Computed values

* non-crystalline InGaZnO₄, Ga atom (bonded to 4 O; 2.71 Å from the defect) at an O vacancy (charge +2; the missing O was bonded to 1 In and 2 Ga; nearest metals In at 2.1 Å, Ga at 2.6 Å, Ga at 2.7 Å, Ga at 2.8 Å and Zn at 3.0 Å): DFT (r2SCAN) (remark: not checked against measurements; a learned potential made the glass; includes a lasting rearrangement of the glass; without the cell's charged background, about 0.2 eV higher per unit of positive charge; with the core hole its sign may differ) Ga 1s XPS binding energy shift (initial-state approximation) referenced to the mean of all Ga sites in the defect-free film 0.18 eV, initial-state chemical shift of the Ga 1s XPS binding energy from the same atom's defect-free value -0.28 eV